formula; symmetry; functional; bulk elastic modulus [GPa]
tetragonal CuSnP2; I-42d, tetragonal; DFT (PBE); 71
SnCdS2; P4/mmm; rVV10; 61
trigonal MgCd3Te4; P3m1, trigonal; MACE-MPA-0 (machine-learned potential); 33
orthorhombic MgZnO2; Pmc2_1, orthorhombic; DFT (PBE); 121